With optB88-vdW, we obtain for the (100) surface of Zr5Ru in C2/m (15.4 Å film) (remark: doubtful: it includes the strain energy of another functional's geometry) a surface energy of 1.75 J/m².
Calculations on the (100) surface of LaRhNiGa2 in P4/nmm (8.5 Å film) with HSE06 hybrid DFT yield a work function of 3.78 eV.
Calculations on the (110) Pb2CdSnTe4 surface in P4mm (t_film = 9.5 Å) with DFT-LDA yield an electron affinity of 4.41 eV.
Calculations on the (110) RhSn4 surface in Ccce (t_film = 5.5 Å) with DFT (PBEsol) yield a surface energy of 0.60 J/m².
With r2SCAN meta-GGA, we obtain for neutral antisite mercury on the zinc sublattice (site 1 of 5) in HgZn5Se6 in P1 (24-atom host supercell) a mean outward shift of the defect site's first shell of neighbours of 0.158 Å and a largest shift of a host atom of 0.204 Å.
Calculations on the (11-20) NaGeP surface in P63mc (t_film = 5.4 Å) with r²SCAN+rVV10 yield an ionization potential of 4.02 eV.
Calculations on a neutral nickel vacancy defect in Sr2NiGe2 in C2/m (30-atom host supercell) with r2SCAN meta-GGA yield a density of states within about 0.4 eV of the Fermi level of 0.551 states/eV per atom.
With r²SCAN+rVV10, we obtain for the (110) Nb5S2 surface in I4/mmm (t_film = 9.5 Å) a density of states within about 0.2 eV of the Fermi level of 0.699 states/eV per atom.